Calculated properties

YRh2Si2 (I4/mmm) ((100) top surface, current along [010], single crystal with fully diffuse surfaces) was studied in r2SCAN + a Boltzmann size-effect model (remark: not checked against measurements; its bulk resistivity comes from a calculation that missed its lab check), where its thin-film resistivity at 295 K (5 nm thick) equals 46.1 μΩ cm, its thin-film resistivity at 295 K (10 nm thick) equals 36.0 μΩ cm and its thin-film resistivity at 295 K (20 nm thick) equals 30.6 μΩ cm.
Within r2SCAN+rVV10, a free-standing (10-10) film of 6 cation layers cut from wurtzite (P63mc) AlN (2×1 cell, with 2 NH3 taken up on each face per 31 Å² cell) (remark: not checked against measurements; sensitive to the arrangement of H; the k-mesh can miss a band edge) is found to have an ionisation energy (mean of both faces) of 5.28 eV, an electron affinity (mean of both faces) of 1.12 eV and a calculated band gap (counting any surface states) of 4.17 eV.
Within B2GP-PLYP-D3(BJ)//ωB97X-D3(BJ), the gas-phase dissociative ionization e⁻ + AlMe3(SMe2) → AlMe2(SMe2) + CH3⁺ + 2 e⁻ (remark: not checked against measurements) is found to have a thermochemical threshold energy at 0 K of 13.32 eV.
An O atom (bonded to 1 In, 1 Ga and 1 Zn at 1.83 to 2.07 Å) in low-density a-InGaZnO₄ (ρ = 5.53 g/cm³) (quenched, defect-free, sample ID 6) was studied in r2SCAN with semicore states (remark: such values missed their lab check; a learned potential made the glass), where its quadrupole coupling C_Q of ¹⁷O equals 5.16 MHz.
Ni(dmap)2 adsorbed on Ni-terminated δ-Ni2Si(100) (axes b < a < c) precovered with 5.1 I per nm² (1.57 nm² cell, dmap: 1-dimethylamino-2-propoxide) was studied in r2SCAN+rVV10//rev-vdW-DF2 (remark: the same calculation in rev-vdW-DF2 missed its lab check on clean surfaces; it binds differently on the clean surface), where its change in adsorption energy from the clean surface (positive if weaker) equals 1.74 eV.
the reaction Ir(EtCp)(chd)* → Ir(cyclo[C(CHCH3)CHCHCHCH])(chd)* + H* on Ir(111) precovered with 5.0 O per nm² (1.61 nm² cell, chd: 1,3-cyclohexadiene) was studied in harmonic transition-state theory on optB88-vdW//rev-vdW-DF2 (remark: the same calculation in rev-vdW-DF2 missed its lab check on clean surfaces' barriers; an adsorbed state may be short-lived; may be too fast, as any rise to the separated fragments isn't counted), where its log10 of the forward rate constant in s⁻¹ (200 °C) equals 5.5, its log10 of the forward rate constant in s⁻¹ (300 °C) equals 6.8 and its log10 of the forward rate constant in s⁻¹ (400 °C) equals 7.7.
Diffusion of interstitial Ni in zincblende SiGe (F4̄3m, no. 216) (an ordered alloy, path: the lowest for long-range travel, charge 0) was studied in HSE06 (remark: not checked against measurements), where its migration barrier equals 0.39 eV, its migration volume (positive if pressure raises the barrier) equals -2.8 Å³, its slope of the migration barrier with tensile biaxial strain in the (001) plane (minimum over orientations) equals 16 meV/%, its slope of the migration barrier with tensile biaxial strain in the (001) plane (maximum over orientations) equals 25 meV/%, its slope of the migration barrier with tensile strain under uniaxial stress along [110] (minimum over orientations) equals -2 meV/% and its slope of the migration barrier with tensile strain under uniaxial stress along [110] (maximum over orientations) equals 26 meV/%.
The reaction C5H13O3Si* + H* → C5H14O3Si at a full inhibitor layer of trimethoxy(propyl)silane (bound by Si(nPr)(OMe)3 + H* → SiC5H13O2* + CH4O; 2.5 per nm²) on amorphous HfO₂ with 6.7 OH/nm² (slab cell with a surface area of 1.19 nm²) was studied in transition-state theory on rev-vdW-DF2//r2SCAN+rVV10 (remark: r2SCAN+rVV10 missed its lab check on layers' densities and losses; one patch of a glass that a learned potential made), where its Arrhenius activation energy of desorption of the gaseous product (250 °C) equals 0.84 eV and its log10 of the rate constant of desorption of the gaseous product in s⁻¹ (250 °C) equals 11.9.